compound	symmetry	system	method	remark	net magnetization [Bohr magnetons per atom]
Pu2Ni2Sn	P4/mbm	(100) surface, 10.6 Å film	DFT (PBEsol)	not the ground state	2.1
(001) TiNiSi-type CoGeMn surface	-	3.5 Å thick layer	hybrid DFT (HSE06)	-	1.9
Rh-Co compound RhCo	-	slab model of the (110) surface, parent-cubic {100} orientation, with a thickness of about 9 Å	HISS	-	1.8
Fe-Pd-Ni compound Fe$_{4}$PdNi$_{5}$	Pmmm	(110) surface, 8.2 Å thick layer	DFT-LDA	-	1.5